DFT results

| formula | space group | functional | band gap by HSE06 with spin-orbit coupling [eV] | inversion energy by HSE06 (negative if inverted) [eV] |
|---|---|---|---|---|
| rock-salt LaSb | Fm-3m | HSE06 with spin-orbit coupling | 0.00 | 0.13 |